Simulation summary

We ran r2SCAN+rVV10 on a shorted metal-ferroelectric-metal structure of Pca2_1 Hf0.5Zr0.5O2(111) with Ru(0001) as top and bottom electrodes (6 cation planes thick, ordered alloy, hcp Ru strained to fit the film, abrupt single-domain model, polarization counted from cubic fluorite, with W in place of all the outermost cations and 1 O added for each outermost cation at its top interface, polarized away from the top interface, at the interface that the polarization points away from) (remark: not checked against measurements; the film became distorted at an interface; the film reconstructed here) and found that its O(film)–Ru(electrode) contacts per unit interface area is 13.3 per nm², its minimum distance between O in the film and Ru in the electrode is 1.97 Å, its average contact length d_avg from oxygen in the film to ruthenium in the electrode is 2.12 Å, its W(film)–Ru(electrode) contacts per unit interface area is 4.4 per nm², its minimum distance between W in the film and Ru in the electrode is 3.65 Å and its average contact length d_avg from tungsten in the film to ruthenium in the electrode is 3.67 Å.
When a shorted capacitor of tetragonal (P4mm) BaTiO3 (001) between RuO2-ended SrRuO3(001) electrodes (17 cation planes thick, ending in BaO, at -3% biaxial strain, cubic perovskite SrRuO3 strained to fit the film, abrupt single-domain model, at the interface that the polarization points toward) is calculated with r2SCAN+rVV10 (remark: not checked against measurements), the O(film)–Ru(electrode) contacts per unit interface area is 6.8 per nm², the minimum distance between O in the film and Ru in the electrode is 2.17 Å, the average contact length d_avg from oxygen in the film to ruthenium in the electrode is 2.17 Å, the Ba(film)–O(electrode) contacts per unit interface area is 27.0 per nm², the minimum distance between Ba in the film and O in the electrode is 2.75 Å and the average contact length d_avg from barium in the film to oxygen in the electrode is 2.75 Å.
We ran r2SCAN+rVV10 on a shorted capacitor of tetragonal (P4mm) BaTiO3 (001) between Ru-ended RuAl(001) electrodes (17 cation planes thick, ending in TiO2, CsCl-type RuAl strained to fit the film, abrupt single-domain model, at the interface that the polarization points away from) (remark: not checked against measurements; the electrode is strained by up to 5.9%) and found that its O(film)–Ru(electrode) contacts per unit interface area is 12.7 per nm², its minimum distance between O in the film and Ru in the electrode is 2.04 Å, its average contact length d_avg from oxygen in the film to ruthenium in the electrode is 2.04 Å, its Ti(film)–Ru(electrode) contacts per unit interface area is 25.4 per nm², its minimum distance between Ti in the film and Ru in the electrode is 2.89 Å and its average contact length d_avg from titanium in the film to ruthenium in the electrode is 2.89 Å.